First-principles data

Formula; System; Functional; Remark; Result
vacuum-separated ZrO2 (001) slab containing 6 cation planes and constructed from the non-centrosymmetric orthorhombic structure (space group Pca2_1); polar axis: c, biaxial strain: -1.5%, adsorbates per 26 Å² cell: 1 OH⁻ (positive face) + 1 H⁺ (negative face); r2SCAN+rVV10; not checked against measurements; "⟨d_M–O⟩ for μ_2-O at the negative polar surface 2.01 Å; average Bader charge of 2-fold cation-coordinated oxygen at the negatively polarized surface -1.24 e; ⟨d_M–O⟩ for μ_3-O at the negative polar surface 2.16 Å; average Bader charge of 3-fold cation-coordinated oxygen at the negatively polarized surface -1.35 e; average M–OH distance for OH bridging 2 metal centers on the P− side 2.19 Å; mean net charge from Bader analysis of OH with 2 cation neighbours on the polarisation's negative face -0.69 e"
a free-standing (101) film of 5 cation layers cut from tetragonal (P42/nmc) Hf0.5Zr0.5O2; indexed on a 3.6 × 3.6 × 5.2 Å cell, Hf and Zr in alternate planes, at +3% biaxial strain, bare; r2SCAN+rVV10; "not checked against measurements; it may have no barrier to the lower form; only metastable"; "⟨d_M–O⟩ for μ_2-O at the negative polar surface 2.02 Å; average Bader charge of 2-fold cation-coordinated oxygen at the negatively polarized surface -1.27 e; ⟨d_M–O⟩ for μ_3-O at the negative polar surface 2.18 Å; average Bader charge of 3-fold cation-coordinated oxygen at the negatively polarized surface -1.35 e; ⟨d_M–O⟩ for μ_4-O at the negative polar surface 2.22 Å; average Bader charge of 4-fold cation-coordinated oxygen at the negatively polarized surface -1.33 e"
freestanding (110)-oriented tetragonal HfO2 (P42/nmc) thin film with a thickness of 4 cation layers; indexed to lattice parameters 3.6, 3.6 and 5.2 Å, clean slab with relaxed in-plane lattice vectors, no symmetry breaking allowed, areas of the bulk-truncated slab; r2SCAN+rVV10; "not checked against measurements; keeps its phase only while its symmetry is held"; "average surface M–O_2c bond length 2.02 Å; mean Bader charge of 2-coordinate oxygen at the surface -1.27 e; average surface M–O_4c bond length 2.22 Å; mean Bader charge of 4-coordinate oxygen at the surface -1.32 e"